Q: What does rev-vdW-DF2 give for the (1 0 0) face of orthorhombic CHf₃Sb in No. 63 (7.0 Å film)?
A: The density of electronic states g(E) within roughly 0.2 eV on either side of the Fermi level is 0.737 states/eV per atom.

Q: What does AM05 give for Al substituting for Sn in MgPbSnS3 in P3m1 (1 in 4)?
A: The theoretical widest gap in the density of states around EF is 0.504 eV and the theoretical highest occupied to lowest unoccupied eigenvalue gap is 0.000 eV.

Q: What does HISS give for the (1 0 0) face of orthorhombic ordered Cd₀.₄Zn₀.₆S₀.₄Se₀.₆ in No. 44 (4.0 Å film)?
A: The theoretical electronic band gap is 3.40 eV.

Q: What does HSE06+D3(BJ) give for the W_Mo⁰ defect (site 2 of 2) in trigonal Mo₂S₈TiW in No. 156 (36-atom cell, from the pure elements) (remark: doubtful: it includes the strain energy of another functional's geometry)?
A: The E_form is 0.13 eV.

Q: What does vdW-DF-C09 give for the Au_Cd defect (site 2 of 3) in monoclinic Cd₅HgO₆ in No. 12 (1 in 15)?
A: The density of electronic states g(E) within roughly 0.4 eV on either side of the Fermi level is 0.084 states/eV per atom.

Task: estimate the PET-OMat-S (machine-learned potential) result for monoclinic Cl₄HfI₂Tl₂ in No. 12.
Answer: Debye temperature derived from elastic moduli 87.69 K

Q: What does HSE06 give for the As_Te defect in monoclinic ordered PtSe₁.₅Te₀.₅ in No. 10 (1 in 4) (remark: doubtful: it includes the strain energy of another functional's geometry)?
A: The energy of substitution is 0.19 eV.

Task: estimate the r2SCAN result for triclinic ordered Zn₀.₂Hg₀.₈Se₀.₂Te₀.₈ in No. 1.
Answer: theoretical electronic band gap 0.00 eV